Simulation summary

[SevenNet-0+D3(BJ) (machine-learned potential)] BiGaSe3 [P-1], neutral v_Se defect (next to 3 Bi), 30-atom supercell, referenced to the pure elements: formation energy = 1.07 eV
[DFT (r2SCAN)] Y2ScAlN4 [I-4], neutral v_Al defect, 40-atom supercell, referenced to the pure elements: formation energy = 9.23 eV
[hybrid DFT (HSE06)] Zn6S3Se2Te [Cm], neutral Te_S defect (site 1 of 3), 36-atom supercell, referenced to the pure elements: formation energy = 0.93 eV
[DFT-LDA] Y4Sn3 [I-43d], neutral Sn_Y defect, 28-atom supercell, Y-rich conditions (remark: doubtful: it includes the strain energy of another functional's geometry): formation energy = 3.86 eV
[DFT (PBEsol)] Zr5Sn3N [P6_3/mcm], neutral v_Zr defect (8-fold site), 36-atom supercell, referenced to the pure elements: formation energy = 2.00 eV
[DFT (r2SCAN)] Zr3Co2PdAl3 [P31m], neutral Pd_Al defect, 27-atom supercell, referenced to the pure elements: formation energy = 0.61 eV
[r²SCAN+D4] GaAl2BAs4 [Pmm2], neutral B_Ga defect, 64-atom supercell, referenced to the pure elements (remark: doubtful: it includes the strain energy of another functional's geometry): formation energy = 1.78 eV
[DFT (PBEsol)] Rh2Pt7 [P-31m], neutral v_Rh defect, 27-atom supercell, Rh-rich conditions: formation energy = 1.18 eV
[WC] Nb4InC2O [P-6m2], neutral v_In defect, 32-atom supercell, referenced to the pure elements (remark: doubtful: it includes the strain energy of another functional's geometry): formation energy = 2.04 eV
[BLYP] BaRh2B2 [I4/mmm], neutral v_Ba defect, 25-atom supercell, referenced to the pure elements (remark: doubtful: it includes the strain energy of another functional's geometry): formation energy = 1.66 eV
[DFT (r2SCAN)] Ag5CuAl4 [Pm], neutral Ag vacancy (site 5 of 5), 40-atom cell, from the pure elements: formation energy = 0.82 eV
[DFT (r2SCAN)] BaLa4FeCu4O13 [P4/m], neutral v_O defect (next to 1 Cu and 1 Fe), 46-atom supercell, referenced to the pure elements: formation energy = 2.90 eV
[DFT (PBEsol)] TiIrSi [Pnma], neutral v_Si defect, 24-atom supercell, referenced to the pure elements: formation energy = 3.59 eV
[revTPSS] Ba2Rh5Ge4 [Fmmm], neutral Rh-on-Ge antisite, 33-atom cell, from the pure elements (remark: doubtful: it includes the strain energy of another functional's geometry): formation energy = 2.38 eV
[PET-MAD-S 1.6 (machine-learned potential)] BaMgAl2Si [Imm2], neutral v_Al defect (4-fold site), 25-atom supercell, referenced to the pure elements: formation energy = 1.19 eV
[BEEF-vdW] Co2AlGe [Fm-3m], neutral Al_Co defect, 32-atom supercell, referenced to the pure elements (remark: doubtful: it includes the strain energy of another functional's geometry): formation energy = 2.24 eV